Calculated properties

formula	case	functional	remark	result
reaction Rh(EtCp)(cod)* → Rh(cyclo[C(CHCH3)CHCHCHCH])(cod)* + H* on Rh(111) precovered with 5.7 NH per nm²	1.57 nm² cell, cod: 1,5-cyclooctadiene	harmonic transition-state theory on RPBE//rev-vdW-DF2	any barrier to entering the layer is left out; may be too fast, as any rise to the separated fragments isn't counted	log10 of the reactive sticking probability at 300 °C, assuming no blocking by the layer -27.6
decomposition of HCOOH* to HCOO* + H* over Ir(211) in the presence of coadsorbed cyclopentadienyl (Cp) at 1.6 nm⁻²	surface cell area 1.82 nm²	harmonic transition-state theory on rev-vdW-DF2	this method missed its lab check on clean surfaces' barriers; any barrier to entering the layer is left out	log10 of the reactive sticking probability at 300 °C, assuming no blocking by the layer 0.0
CO dissociation (CO* → C* + O*) on Mo(110) with atomic iodine preadsorbed at 6.2 nm⁻²	surface cell area 1.12 nm²	harmonic transition-state theory on optB88-vdW//rev-vdW-DF2	the same calculation in rev-vdW-DF2 missed its lab check on clean surfaces' barriers; the barrier may be too high, as the path starts above the reactants' lowest state; any barrier to entering the layer is left out	log10 of the reactive sticking probability at 300 °C, assuming no blocking by the layer -0.6
reaction Al(C2H5)3* → Al(C2H5)2* + C2H5* on Al-terminated Al3Ti(110) precovered with 2.9 N(CH3)2 per nm²	surface cell area 1.4 nm²	harmonic transition-state theory on rev-vdW-DF2	this method missed its lab check on clean surfaces' barriers; any barrier to entering the layer is left out; may be too fast, as any rise to the separated fragments isn't counted	log10 of the reactive sticking probability at 300 °C, assuming no blocking by the layer -4.8
reaction Ru(CH2CHCHCH2)(PhEt)* → Ru(CH2CHCCH2)(PhEt)* + H* on Ru(10-15) precovered with 11.8 H per nm²	1.69 nm² cell, PhEt: ethylbenzene	harmonic transition-state theory on r²SCAN+rVV10//rev-vdW-DF2	the same calculation in rev-vdW-DF2 missed its lab check on clean surfaces' barriers; may be too fast, as any rise to the separated fragments isn't counted	log10 of the reactive sticking probability at 300 °C, assuming no blocking by the layer 0.0
AlH(CH3)2* → AlH(CH3)* + CH3* on Br-precovered (8.6 nm⁻²) Al/Sc-terminated Al3Sc(111)	surface cell area 1.16 nm²	harmonic transition-state theory on RPBE//rev-vdW-DF2	no saddle, and the path may rise further	log10 of the reactive sticking probability at 300 °C, assuming no blocking by the layer -19.6
reaction Cu(Me-amd)* → Cu(CH3NC(CH3)NCH2)* + H* on Al-terminated θ-CuAl2(001) precovered with 16.4 H per nm²	1.46 nm² cell, Me-amd: N,N'-dimethylacetamidinate	harmonic transition-state theory on RPBE//rev-vdW-DF2	the barrier may be too high, as the path starts above the reactants' lowest state; the surface itself rearranges; the layer rearranges into a higher form than its reference, and a lower one may exist; the search may have missed a lower arrangement of the layer; may include a further rebuilding of the surface; may be too fast, as any rise to the separated fragments isn't counted	log10 of the reactive sticking probability at 300 °C, assuming no blocking by the layer -3.8
the reaction Si2Cl6* → 2 SiCl3* on Si-terminated Mo3Si(110) precovered with 3.0 CO per nm²	1.35 nm² cell	harmonic transition-state theory on optB88-vdW//rev-vdW-DF2	the same calculation in rev-vdW-DF2 missed its lab check on clean surfaces' barriers; any barrier to entering the layer is left out; DFT didn't follow the whole path; may be too fast, as any rise to the separated fragments isn't counted	log10 of the reactive sticking probability at 300 °C, assuming no blocking by the layer -2.5
transfer of one iodine atom from AlI3* to the surface, leaving AlI2*, on Al/Ir-terminated IrAl(110) at an initial coverage of 3.9 Al* per nm²	surface cell area 1.02 nm²	harmonic transition-state theory on optB88-vdW//rev-vdW-DF2	the same calculation in rev-vdW-DF2 missed its lab check on clean surfaces' barriers; may be too fast, as any rise to the separated fragments isn't counted	log10 γ at 300 °C, γ = reaction probability per gas-surface collision 0.0
W(CH3)6* dissociation into W(CH2)(CH3)5* and H* on the Si-terminated (112) surface of tetragonal WSi2 with 6.4 preadsorbed Cl atoms per nm²	surface cell area 1.24 nm²	harmonic transition-state theory on rev-vdW-DF2	this method missed its lab check on clean surfaces' barriers; the layer has a lower arrangement that the search missed; the surface itself rearranges; the layer rearranges into a higher form than its reference, and a lower one may exist; may include a further rebuilding of the surface; only an estimate, as no saddle converged; may be too fast, as any rise to the separated fragments isn't counted	log10 of the reactive sticking probability at 300 °C, assuming no blocking by the layer -9.8
Mo(CO)6* → Mo(CO)5* + CO* on tetragonal MoSi2(112) (Si-terminated) with 19.4 Mo/nm² preadsorbed	surface cell area 1.65 nm²	harmonic transition-state theory on RPBE//rev-vdW-DF2	only an estimate, as no saddle converged; may be too fast, as any rise to the separated fragments isn't counted	log10 γ at 300 °C, γ = reaction probability per gas-surface collision 0.0
elementary step RuO4* → RuO3* + O* on RuSi(110) (CsCl structure, Ru/Si termination) precovered with 6.2 Cl nm⁻²	surface cell area 0.97 nm²	harmonic transition-state theory on rev-vdW-DF2	this method missed its lab check on clean surfaces' barriers; the saddle has no imaginary mode on a rigid slab; the surface itself rearranges; the layer rearranges into a higher form than its reference, and a lower one may exist; the search may have missed a lower arrangement of the layer; may be too fast, as any rise to the separated fragments isn't counted	log10 of the reactive sticking probability at 300 °C, assuming no blocking by the layer 0.0
reaction Ti(CH3)2Cp2* → Ti(CH3)Cp2* + CH3* on Si-terminated C54-TiSi2(111) precovered with 5.5 I per nm²	surface cell area 1.82 nm²	harmonic transition-state theory on rev-vdW-DF2	this method missed its lab check on clean surfaces' barriers; any barrier to entering the layer is left out; no saddle, and the path may rise further; may be too fast, as any rise to the separated fragments isn't counted	log10 of the reactive sticking probability at 300 °C, assuming no blocking by the layer -2.6
Si2Cl6* splitting into 2 SiCl3* on Si-terminated TaSi2(10-12) precovered with 7.9 Cl per nm²	surface cell area 1.53 nm²	harmonic transition-state theory on r²SCAN+rVV10//rev-vdW-DF2	the same calculation in rev-vdW-DF2 missed its lab check on clean surfaces' barriers; the barrier may be too high, as the path starts above the reactants' lowest state; the surface itself rearranges; counts from the reactant's rearranged layer; the top may be too high, as its layer is in a higher form than the reactant's; may include a further rebuilding of the surface; DFT didn't follow the whole path; may be too fast, as any rise to the separated fragments isn't counted	log10 of the reactive sticking probability at 300 °C, assuming no blocking by the layer -28.2
reaction Co(CH2CHCH2)(CO)3* → Co(CH2CHCH)(CO)3* + H* on Si-terminated CoSi2(111) precovered with 5.4 CH3 per nm²	surface cell area 1.49 nm²	harmonic transition-state theory on RPBE//rev-vdW-DF2	the surface itself rearranges; any barrier to entering the layer is left out; may be too fast, as any rise to the separated fragments isn't counted	log10 of the reactive sticking probability at 300 °C, assuming no blocking by the layer -22.4
reaction Ru(tmm)(CO)3* → Ru(CH2C(CH)CH2)(CO)3* + H* on Al-terminated RuAl(100) precovered with 22.3 Ru per nm²	1.61 nm² cell, tmm: trimethylenemethane	harmonic transition-state theory on optB88-vdW//rev-vdW-DF2	the same calculation in rev-vdW-DF2 missed its lab check on clean surfaces' barriers; the program warned about an electronic state; the search may have missed a lower arrangement of the layer; may be too fast, as any rise to the separated fragments isn't counted	log10 γ at 300 °C, γ = reaction probability per gas-surface collision 0.0